DFT results

At the DFT-PBEsol level, the band of the bend of SH bonded to Hf (one mode per cell) at the reacting site after the step O-HfI3* + H2S → O-HfI2(SH)* + HI (earlier: HfI4 binds at O-H and loses I as HI) on (101) surface of α-cristobalite SiO2 with 4.9 Q³ silanols/nm² (1.6 nm² surface cell) (remark: such values missed their lab check in r2SCAN+rVV10; the product may have lower forms) shows a harmonic wavenumber of 576 cm-1.